First-principles data

The etch step (*Si)2(*SiI)SiI + HCl(g) → (*Si)2SiICl + *SiHI (HCl breaking the Si-Si dimer bond) on I/Si(100)-(2×1) with I-Si-Si-I dimers (A_cell = 1.18 nm²) was studied in r2SCAN+rVV10 (remark: not checked against measurements; includes the strain of a crowded layer), where its E_ads = E(surface + reactant) − E(surface) − E(reactant) equals -0.22 eV and its E_rxn (product minus isolated reactants) equals 1.15 eV. Boron at the gallium position adjacent to a gallium-on-arsenic antisite defect in zinc-blende GaAs (most favourable atomic arrangement for each defect charge) was studied in DD-r2SCAN (remark: the spin is unsure), where its lowest principal elastic dipole moment at charge 0 (positive sign: defect expands the lattice) equals -11.3 eV, its intermediate eigenvalue of the elastic dipole tensor in charge state 0 (positive for lattice expansion) equals -4.6 eV and its largest principal value of the elastic dipole tensor in charge state 0 (positive for lattice expansion) equals -2.5 eV.